Calculated properties

r2SCAN on r2SCAN+rVV10 geometries run on Ru(0001), with a quarter layer of O in hcp hollows (2×2), surface Ru atom (bonded to 9 Ru, and to O of the adsorbate; 1.2 Å below the adsorbate-free surface's top heavy atom) beside the adsorbed product of the step MoO2Cl2 → MoO2Cl* + Cl*, coverage 0.99 per nm² (remark: the product may have lower forms) finished: ground-state Bader charge of Ru = 0.15 e, Ru Bader charge (core-hole state, incl. hole charge) = -0.15 e